First-principles data

Calculations on Hf₀.₅Zr₀.₅O₂:Al (Pca2₁, 6.25% cation-site substitution, 1.56% of O sites vacant for charge balance) ((001)-oriented film at -3% epitaxial strain, biaxial, one Hf₁₅Zr₁₅Al₂O₆₃ special quasirandom structure, uniform switching through the t-phase) with r2SCAN+rVV10 yield a mean anion travel with respect to the cation sublattice of 0.528 angstrom and an effective charge of an anion over its travel of -2.08 e.
With r2SCAN+rVV10, we obtain for polar orthorhombic HfO₂ (space group Pca2_1) with 6.25% of the cations replaced by Gd and 6.25% by Nb (fully relaxed, one Hf₂₈Gd₂Nb₂O₆₄ SQS, uniform switching through the tetragonal P4_2/nmc structure) a mean anion travel with respect to the cation sublattice of 0.572 angstrom and an effective charge of an anion over its travel of -1.96 e.
With r2SCAN+rVV10, we obtain for Hf₀.₅Zr₀.₅O₂ in the polar orthorhombic Pca2_1 structure with Al replacing 6.25% and Sc replacing 6.25% of the cations, charge-balanced by vacancies on 3.12% of the O sites (zero stress, single Hf₁₄Zr₁₄Al₂Sc₂O₆₂ SQS, homogeneous polarization switching via Pbcm, O ions crossing the cation planes) (remark: a more distorted form of the stress-free polar phase is lower) a mean anion travel with respect to the cation sublattice of 0.776 angstrom and an effective charge of an anion over its travel of -2.03 e.
With r2SCAN+rVV10, we obtain for polar orthorhombic (Pca21) ZrO2 with Sc on 3.12% of the cation sites and F on 1.56% of the anion sites (stress-free, one quasi-random Zr31ScO63F cell, uniform polarization reversal with oxygen crossing the cation planes, through Pbcm) a mean anion travel with respect to the cation sublattice of 0.697 angstrom and an effective charge of an anion over its travel of -1.99 e.
With r2SCAN+rVV10, we obtain for polar orthorhombic ZrO₂ (space group Pca2_1) with 12.5% of the cations replaced by Y and 12.5% by Nb (zero stress, single Zr₂₄Y₄Nb₄O₆₄ SQS, homogeneous polarization switching via Pbcm, O ions crossing the cation planes) a mean anion travel with respect to the cation sublattice of 0.710 angstrom and an effective charge of an anion over its travel of -2.01 e.
Calculations on polar orthorhombic (Pca21) ZrO₂ ((001) film at -3% in-plane biaxial strain, single-domain switching via the tetragonal structure) with r2SCAN+rVV10 yield a mean anion travel with respect to the cation sublattice of 0.630 angstrom and an effective charge of an anion over its travel of -2.08 e.
With r2SCAN+rVV10, we obtain for polar orthorhombic (Pca21) HfO2 with Zr on 50% of the cation sites (stress-free, one quasi-random Hf16Zr16O64 cell, uniform polarization reversal with oxygen crossing the cation planes, through Pbcm) a mean anion travel with respect to the cation sublattice of 0.692 angstrom and an effective charge of an anion over its travel of -2.03 e.
Calculations on polar orthorhombic Hf₀.₅Zr₀.₅O₂ (space group Pca2_1) with 6.25% of the cations replaced by Al and 6.25% by Ta (fully relaxed, one Hf₁₄Zr₁₄Al₂Ta₂O₆₄ SQS, uniform switching through the tetragonal P4_2/nmc structure) with r2SCAN+rVV10 (remark: the tetragonal structure is distorted) yield a mean anion travel with respect to the cation sublattice of 0.512 angstrom and an effective charge of an anion over its travel of -1.96 e.
With r2SCAN+rVV10, we obtain for polar orthorhombic (Pca21) ZrO2 with Ti on 6.25% of the cation sites ((001) film at -1% biaxial strain, one quasi-random Zr30Ti2O64 cell, uniform polarization reversal through the tetragonal structure) a mean anion travel with respect to the cation sublattice of 0.589 angstrom and an effective charge of an anion over its travel of -2.01 e.
Calculations on polar orthorhombic (Pca21) Hf₀.₅Zr₀.₅O₂ ((001) film, +3% biaxial strain, Hf₁₆Zr₁₆O₆₄ SQS cell, homogeneous polarization switching with polar and spacer layers interchanged) with r2SCAN+rVV10 yield a mean anion travel with respect to the cation sublattice of 0.490 angstrom and an effective charge of an anion over its travel of -1.82 e.
With r2SCAN+rVV10, we obtain for HfO₂:Ca (Pca2₁, 3.12% cation-site substitution, 1.56% of O sites vacant for charge balance) ((111)-oriented film at +3% epitaxial strain, biaxial, one Hf₃₁CaO₆₃ special quasirandom structure, uniform switching through the t-phase) (remark: the tetragonal structure is no minimum here, so the path may pass by others) a mean anion travel with respect to the cation sublattice of 0.445 angstrom and an effective charge of an anion over its travel of -1.93 e.
Calculations on Pca2_1 HfO₂ with 12.5 cat.% Al clustered on adjacent cation sites and compensating V_O on 3.12% of O sites (mechanically free Hf₂₈Al₄O₆₂ cell, single-domain switching, spacer layers turning polar and polar layers nonpolar) with r2SCAN+rVV10 yield a mean anion travel with respect to the cation sublattice of 0.471 angstrom and an effective charge of an anion over its travel of -1.95 e.
With r2SCAN+rVV10, we obtain for ZrO₂:Sc (Pca2₁, 6.25% cation-site substitution, 1.56% of O sites vacant for charge balance) ((001)-oriented film at +2% epitaxial strain, biaxial, one Zr₃₀Sc₂O₆₃ special quasirandom structure, uniform switching through the t-phase) (remark: the tetragonal structure is no minimum here, so the path may pass by others) a mean anion travel with respect to the cation sublattice of 0.497 angstrom and an effective charge of an anion over its travel of -1.88 e.
With r2SCAN+rVV10, we obtain for polar orthorhombic (Pca21) ZrO2 with In on 12.5% of the cation sites and Ta on 12.5% of the cation sites (stress-free, one quasi-random Zr24In4Ta4O64 cell, uniform polarization reversal through the tetragonal structure) a mean anion travel with respect to the cation sublattice of 0.564 angstrom and an effective charge of an anion over its travel of -1.97 e.
With r2SCAN+rVV10, we obtain for the polar o-phase of Hf₀.₅Zr₀.₅O₂ (space group Pca2_1) doped with W at 6.25% of cation sites and charge-balanced by vacancies on 3.12% of cation sites (zero stress, single Zr₁₅Hf₁₄W₂O₆₄ SQS, homogeneous polarization switching via Pbcm, O ions crossing the cation planes) a mean anion travel with respect to the cation sublattice of 0.682 angstrom and an effective charge of an anion over its travel of -2.05 e.
Calculations on ZrO₂:Sr (Pca2₁, 3.12% cation-site substitution, 1.56% of O sites vacant for charge balance) ((001)-oriented film at 0% epitaxial strain, biaxial, one Zr₃₁SrO₆₃ special quasirandom structure, uniform switching through the t-phase) with r2SCAN+rVV10 yield a mean anion travel with respect to the cation sublattice of 0.527 angstrom and an effective charge of an anion over its travel of -1.98 e.